Calculated properties

With r2SCAN, we obtain for NbRh2B2 in P31 a spin polarization P of the electric current (P < 0 for minority spin) of 0.0 %, a minimum directional plasma frequency of 1.77 eV, an intraband plasma frequency maximised over crystal directions of 1.83 eV, a ρ × λ of 29.2 10⁻¹⁶ Ω m², a minimum ρλ over the transport axes of 28.6 10⁻¹⁶ Ω m² and a ρλ along the worst axis of 30.5 10⁻¹⁶ Ω m².